1. SSe<sub>2</sub>Te<sub>3</sub>Zn<sub>6</sub> in Pm, #6, ε<sub>biax</sub> = +1.5% in the (001) plane: PBEsol longest Te–neighbour distance in the first coordination sphere 2.674 Å, strain perpendicular to the (001) plane -0.924 %
2. Ag<sub>2</sub>CdSe<sub>3</sub>SiTe in Cm, #8, at 0.5 GPa: HSE06 longest Te–neighbour distance in the first coordination sphere 2.822 Å, ΔV/V -1.029 %
3. Mg<sub>2</sub>Se<sub>2</sub>Sn<sub>3</sub>Te<sub>3</sub> in Immm, #71, ε<sub>biax</sub> = -1.5% in the (001) plane: HSE06 longest Te–neighbour distance in the first coordination sphere 3.178 Å, strain perpendicular to the (001) plane 0.966 %
4. Cu<sub>4</sub>Pb<sub>4</sub>SSe<sub>4</sub>Te in P-1, #2, ε<sub>biax</sub> = +2.4% in the (100) plane: r2SCAN longest Te–neighbour distance in the first coordination sphere 2.700 Å, strain perpendicular to the (100) plane -3.310 %
5. AsGeLa<sub>4</sub>Te<sub>2</sub> in P2/m, #10, ε<sub>biax</sub> = -1% in the (010) plane: r2SCAN longest Te–neighbour distance in the first coordination sphere 3.302 Å, strain perpendicular to the (010) plane 0.719 %
6. NbPtTaTe<sub>6</sub> in Cm, #8, ε<sub>biax</sub> = -1.5% in the (001) plane: r2SCAN+rVV10 longest Te–neighbour distance in the first coordination sphere 2.956 Å, strain perpendicular to the (001) plane 0.600 %
7. zirconium pentatelluride in Cmcm, #63: r2SCAN+D3(BJ) longest Te–neighbour distance in the first coordination sphere 3.616 Å
8. Mg<sub>4</sub>O<sub>16</sub>Te<sub>3</sub>W in C2, #5, ε<sub>biax</sub> = -2% in the (001) plane: HSE06 longest Te–neighbour distance in the first coordination sphere 2.003 Å, strain perpendicular to the (001) plane 1.147 %
9. C6H8B2Te4 in P-1, at 1 GPa: HSE06+D3 longest Te–neighbour distance in the first coordination sphere 1.668 Å, ΔV/V -12.14 %
10. Hg<sub>2</sub>S<sub>4</sub>TeZn<sub>3</sub> in Imm2, #44, ε<sub>biax</sub> = +0.8% in the (001) plane: r2SCAN longest Te–neighbour distance in the first coordination sphere 2.786 Å, strain perpendicular to the (001) plane -1.079 %
11. CdHgMgTe<sub>4</sub>Zn in Pmm2, #25, -1% [010] uniaxial strain: r2SCAN longest Te–neighbour distance in the first coordination sphere 2.833 Å, average strain perpendicular to the loading direction 0.315 %
12. GaS<sub>3</sub>Sb<sub>3</sub>Te<sub>3</sub> in Pm, #6, -1% [010] uniaxial strain: r2SCAN+D3(BJ) longest Te–neighbour distance in the first coordination sphere 3.472 Å, average strain perpendicular to the loading direction 0.342 %
13. Cd<sub>2</sub>PbSTe<sub>2</sub> in Imm2, #44, ε<sub>biax</sub> = +1.5% in the (001) plane: HSE06 longest Te–neighbour distance in the first coordination sphere 3.122 Å, strain perpendicular to the (001) plane -2.208 %
14. beta-TeO2 in Pbca, at 4 GPa: HSE06+D3 longest Te–neighbour distance in the first coordination sphere 2.118 Å, ΔV/V -9.959 %
15. PdSiTe in Pca21: r2SCAN longest Te–neighbour distance in the first coordination sphere 2.805 Å
16. Br<sub>2</sub>O<sub>4</sub>Pb<sub>2</sub>SnTe in Amm2, #38, ε<sub>biax</sub> = +1.2% in the (100) plane: HSE06 longest Te–neighbour distance in the first coordination sphere 1.994 Å, strain perpendicular to the (100) plane -0.437 %
17. Ge<sub>6</sub>Se<sub>5</sub>Te in C2/m, #12, at 0.5 GPa: r2SCAN longest Te–neighbour distance in the first coordination sphere 2.943 Å, ΔV/V -1.286 %
18. Lu4AsTe3 in Cmmm, at 0.5 GPa: r2SCAN longest Te–neighbour distance in the first coordination sphere 3.212 Å, ΔV/V -0.643 %
19. AgMnTe<sub>2</sub>Tl in F222, #22, at 1 GPa: HSE06 longest Te–neighbour distance in the first coordination sphere 2.816 Å, ΔV/V -3.448 %
20. BiLa<sub>2</sub>Te<sub>2</sub>Y in Imm2, #44, -2.4% [001] uniaxial strain: r2SCAN longest Te–neighbour distance in the first coordination sphere 3.263 Å, average strain perpendicular to the loading direction 0.851 %
21. C<sub>2</sub>N<sub>2</sub>Te in Cmce, #64: HSE06+D3 longest Te–neighbour distance in the first coordination sphere 2.084 Å